DFT results

Mg2BeB2O6 [Pnn2] | GGA-PBEsol (remark: doubtful: the cell and its end members may not have kept one structure) | energy of mixing from Mg3B2O6 and Be3B2O6 in the Pnnm structure 70.66 meV/atom